Formula; Symmetry; Theory; Remark; Heat of formation [eV/atom]; experiment
monoclinic Al2B4As5P; Cm; DFT (PBEsol); doubtful: it relaxed to a cell whose proportions differ from the given one's by over 8%; 0.00; -
tetragonal FeSi2 (iron disilicide); I4/mcm; DFT (r2SCAN); not the ground state; -0.09; FeSi2 (Cmce): formation enthalpy -18.6 kcal/mol (298 K)
monoclinic Ga2TeS4; C2/m; vdW-DF2; -; -0.52; -
orthorhombic silver iron tin sulfide Ag2FeSnS4; Fmm2; rev-vdW-DF2; doubtful: it includes the strain energy of another functional's geometry; -0.31; Ag2FeSnS4 (phase not stated): formation enthalpy -345.3 kJ/mol (298 K, EMF)
rhombohedral Ga4AlNSb4; R3m; DFT (PBEsol); -; 0.09; -
rhombohedral tin bismuth selenide SnBiSe3; R-3; PET-OMat-S+D3(BJ) (machine-learned potential); -; -0.32; -
hexagonal intermetallic ZrPtAl; P-62m; BLYP; doubtful: it includes the strain energy of another functional's geometry; -1.08; -
rhombohedral magnesium scandium tin oxide MgSc2SnO6; R3; RPA@r²SCAN; -; -3.09; -
tetragonal intermetallic Ir2NiGa; P4/mmm; DFT (r2SCAN); -; -0.21; -
tetragonal Hf3TiCN2; I4mm; hybrid DFT (HSE06); -; -1.31; -
rhombohedral Ba2OS; R-3m; hybrid DFT (HSE06); -; -2.37; -
trigonal intermetallic Pt9Al2Ga; P-3m1; AM05; doubtful: it includes the strain energy of another functional's geometry; -0.62; -
Sc3LiIn3Si2; P-62m; AM05; -; -0.47; -
LaInZnSn; Pmmm; DFT (PBEsol); -; -0.46; -
Sc3HfZr2P6; C2/m; DFT (PBEsol); -; -1.51; -
monoclinic KRbLaYS4; P2/m; DFT-LDA; -; -2.01; -
tetragonal ordered RuGe0.5Sn0.5; P4/mmm; hybrid DFT (HSE06); -; -0.29; -
tetragonal intermetallic V3TiRh2; P4mm; DFT (r2SCAN); -; -0.38; -
cubic GaB3N4; P-43m; PBEsol+D4; -; -0.90; -
L12 Cu3Al; -; DFT (PBEsol); -; -0.19; Cu3Al (phase not stated): formation enthalpy -0.182 eV/atom (298 K)
orthorhombic Sc2ZrAgCu2Al3; Amm2; hybrid DFT (HSE06); -; -0.41; -
cubic intermetallic MoCu3; Fm-3m; DFT-LDA; doubtful: it includes the strain energy of another functional's geometry; 0.34; -
hexagonal CdZnSSe; P-6m2; r²SCAN+rVV10; -; -0.63; -
monoclinic CsKPdI3Cl; Pm; DFT (PBEsol); -; -1.21; -